r²SCAN+rVV10 predicts that a gain peak (mostly the O-H stretch of weakly hydrogen-bonded OH bonded to Si) in the infrared difference spectrum (after less before, reacting groups only, field normal to the surface, 20 cm-1 line width) of the step O-Hf(OMe)3* + H2S → O-Hf(OMe)2(SH)* + MeOH (earlier: Hf(OMe)4 monomer binds at O-H and loses OMe as MeOH) on α-cristobalite SiO2(101) surface with 4.9 single silanol groups per nm² (A_cell = 1.6 nm²) (remark: not checked against measurements; the product may have lower forms) has a ΔI_IR gained per cell (equal-height single line) of 160 km/mol.